When B2 LiTl is calculated with DFT (r2SCAN), the ΔEf is -0.25 eV per atom. In experiments on it, the formation enthalpy is -53.6 kJ/mol (β-brass type, 298 K).
We ran DFT (r2SCAN) on Co2ZrIn (No. 225) and found that its ΔEf is -0.30 eV per atom.
We ran DFT (r2SCAN) on NbOF3 (I4) and found that its ΔEf is -3.23 eV per atom.
We ran DFT (r2SCAN) on RaMn2OsO6 (No. 1) and found that its ΔEf is -1.93 eV per atom.
When Co2Pt5Sn (No. 123) is calculated with DFT (PBE), the ΔEf is -0.19 eV per atom.
We ran DFT (r2SCAN) on Ca2BN2I (No. 12) and found that its ΔEf is -1.48 eV per atom.
We ran r2SCAN+D4 on SOCl2 (No. 14) and found that its ΔEf is -0.69 eV per atom.
When Lu2Ti2BS3 (No. 164) is calculated with DFT (PBE), the ΔEf is -1.38 eV per atom.
When LuHBr2 (P63/mmc) is calculated with DFT (PBE), the ΔEf is -1.45 eV per atom.
When TlCuMnS2 (No. 119) is calculated with DFT (r2SCAN), the ΔEf is -0.68 eV per atom.
We ran DFT (r2SCAN) on La3RhAu5 (P-62m) and found that its ΔEf is -0.82 eV per atom.
We ran DFT (r2SCAN) on V2MoRe (No. 225) and found that its ΔEf is -0.33 eV per atom.
We ran DFT (r2SCAN) on Ti6Ru2Os7Ge5 (R3m) and found that its ΔEf is -0.50 eV per atom.
When Li2NiSi3 (No. 194) is calculated with DFT (r2SCAN), the ΔEf is -0.34 eV per atom.
When CeIr2Ge2 (No. 129) is calculated with DFT (r2SCAN), the ΔEf is -0.86 eV per atom.
We ran DFT (r2SCAN) on RbCrO3F (No. 9) and found that its ΔEf is -2.19 eV per atom.